DFT results

hexagonal indium gallium nitride InGa₂N₃ in P6₃mc, #186, C_N (next to 1 Ga and 3 In), 1 out of 18 / PBEsol / lattice constant a 3.289 Å / lattice constant c 16.32 Å / mean distance from the doped site to its 4 nearest neighbours 2.068 Å / change in volume per atom 0.394 %
rhombohedral Li₂Sc₂Te₃Se in R3m, #160 / PBEsol / hole mass (harmonic mean over directions) 1.057 m_e
CuSnO2 in I4mm / PBEsol / density of states within about 0.2 eV of the Fermi level 0.546 states/eV per atom / mean Fermi velocity 3.145 10⁵ m/s / largest spin moment on one atom 0.000 μB
orthorhombic ordered Sb₂S₁.₅Se₁.₅ in Pmc2₁, #26, atomically thin sheet, 1 ML / rev-vdW-DF2 (remark: doubtful) / electron affinity 4.7 eV
1T'-MoTe₂, neutral Cᵢ, 24-atom simulation cell / r2SCAN+D3(BJ) / density of states within about 0.4 eV of the Fermi level 0.294 states/eV per atom
Zr3WRu2Si3 in Amm2, (010) surface, 5.9 Å film / r2SCAN (remark: doubtful: it includes the strain energy of another functional's geometry) / surface energy 2.6 J/m²
rhombohedral Hf₃TiC₂N₂ in R3m, #160 / PBEsol / formation energy -1.5 eV per atom
trigonal InAl₂P₂As in P3m1, #156, S_P (next to 4 Al), 1 out of 8 / r2SCAN0 / calculated widest gap near the Fermi level 1.187 eV / calculated gap between filled and empty levels 0.000 eV
CdHg2Zn2Te5 in Imm2, (010) surface, 4.5 Å film / r2SCAN / electron affinity 3.5 eV
AlCu in P-6m2, (11-20) surface, 4.1 Å film / LDA (remark: doubtful: it includes the strain energy of another functional's geometry) / surface energy 1.5 J/m²
wurtzite SiC / HSE06@PBE / calculated band gap 3.2 eV [observed: band gap = 3.2 eV (2H)]
tetragonal zinc tin antimonide ZnSnSb₂(110) in I4̄2d, #122, film thickness 4.5 Å / r2SCAN / electron affinity 4.3 eV
trigonal ordered Mg₀.₅Zn₀.₅O in P3m1, #156, neutral V_Mg (site 3 of 3), 48-atom simulation cell / PBEsol (remark: doubtful: the moment doesn't fit the electron count, so bands are partly filled on this k-mesh) / calculated widest gap near the Fermi level 1.279 eV / calculated gap between filled and empty levels 0.000 eV [observed: Mg0.5Zn0.5O (alloy): band gap = 4.5 eV (film, metastable solid solution)]
orthorhombic titanium tantalum carbide TiTaC in Imma, #74, neutral Taᵢ, 24-atom simulation cell / r2SCAN / density of states within about 0.4 eV of the Fermi level 0.518 states/eV per atom
anatase-type SnO₂(110) in I4₁/amd, #141, film thickness 5.7 Å / HSE06@PBE / ionization potential 8.6 eV [observed: SnO2 (P42/mnm): ionisation energy = 7.9 eV]
rock-salt YSb in Fm-3m / PBE / density of states within about 0.2 eV of the Fermi level 0.144 states/eV per atom
monoclinic tantalum antimonide TaSb₂(001) in C2/m, #12, film thickness 21.4 Å / PBEsol / work function 4.8 eV
trigonal ordered Sn₀.₂₅Ge₀.₃₇₅Si₀.₃₇₅ in P3m1, #156, neutral V_Si (site 1 of 3), 32-atom cell, chemical potentials of the pure elements / PBEsol / formation energy 2.1 eV
La2YLuO6 in P3m1 / PBEsol / formation energy -3.5 eV per atom
rhombohedral ordered Hf₀.₅Zr₀.₅C in R3̄m, #166, neutral Zr_Hf, in-plane biaxial strain of +1%, (0001) orientation (pseudocubic {111}), 32-atom simulation cell / PBE / mean outward shift of the defect site's first shell of neighbours 0.012 Å / largest shift of a host atom 0.012 Å
trigonal hafnium telluride HfTe₂ in P3̄m1, #164, atomically thin sheet, 3L / LDA / work function 5.0 eV
alpha-cristobalite-like CO₂(101) in P4₁2₁2, #92, film thickness 9.9 Å / LDA / electron affinity 5.1 eV
triclinic ordered Ge₀.₄Si₀.₆ in P1̄, #2, As_Si (next to 3 Ge and 1 Si), 1 out of 18 / GFN1-xTB (tight binding) / calculated widest gap near the Fermi level 0.388 eV / calculated gap between filled and empty levels 0.000 eV
cubic AlSb(110), film thickness 19.8 Å / r2SCAN / calculated band gap 0.9 eV [observed: bulk AlSb (zincblende, F-43m): band gap = 1.6 eV (0 K)]